Q: What does transition-state theory on r²SCAN+rVV10 give for the reaction Si-O-H* + SiH(NMe2)3 → Si-O-SiH(NMe2)2* + HNMe2 (next cycle's ligand exchange; following O-H* + SiCl4 → O-SiCl3* + HCl and then O-SiCl3* + H2O → O-SiCl2(OH)* + HCl and then O-SiCl2(OH)* + H2O → O-SiCl(OH)2* + HCl and then O-SiCl(OH)2* + H2O → O-Si(OH)3* + HCl; the grafted Si is bonded to one O of the surface) on α-cristobalite SiO₂(101) surface with 4.9 single silanol groups/nm² (in-plane supercell area of 1.63 nm²) (remark: this method missed its lab check on barriers)?
A: The log10(k/s⁻¹) from the adsorbed state at 100 °C is 2.8, the log10(k/s⁻¹) from the adsorbed state at 200 °C is 5.0, the log10(k/s⁻¹) from the adsorbed state at 300 °C is 6.3 and the log10(k/s⁻¹) from the adsorbed state at 400 °C is 7.3.

Q: What does r²SCAN on HSE06 geometries give for Mg on Hf's site next to Ti on Hf's site in monoclinic HfO2 (space group P21/c) (charge -1, spin 1/2, about C1 symmetry, nucleus: Mg with 6 O at 2.09 to 2.28 Å, part of the defect, 2.16 Å from the atom with the most spin) (remark: this charge is never the stable one)?
A: The ²⁵Mg nuclear quadrupole coupling constant is -5.78 MHz and the local spin population from Voronoi analysis is -0.004 electrons.